Calculated properties

DFT (r2SCAN) gives a (100)-oriented tetragonal ZrCuGeAs surface (P4/nmm) (9.2 Å film) a mean nearest-neighbour distance of 2.549 Å, an extent of the slab's atomic coordinates along the surface normal of 7.702 Å and a shortest interatomic distance of 2.357 Å.
DFT (PBEsol) gives the neutral lanthanum vacancy (site 1 of 2) in C-type lanthanum(III) oxide (40-atom cell) a theoretical largest eigenvalue gap in the neighborhood of the Fermi level of 3.537 eV and a theoretical energy gap between occupied and unoccupied states of 0.000 eV. As measured, La2O3 (C-form, Ia-3) has an optical gap of 5.6 eV (film, onset of strong absorption, UV absorption edge).